[r2SCAN with HSE06 band edges + a polaron self-interaction correction] MgZn3Se4 (space group P-43m), Bi on Mg's site, an ordered alloy (remark: such peaks were too low in GaN): PL peak position for radiative hole capture by the 0 charge state = 1.32 eV
[r2SCAN with HSE06 band edges] Al8SbAs7 (space group F-43m), Fe on the Al site (Fe_Al), an ordered alloy, on the 16e site with 3 As + 1 Sb neighbours at a mean 2.49 Å (remark: such peaks were too low in GaN; this method missed its lab check on levels): PL peak position for radiative hole capture by the -1 charge state = 1.07 eV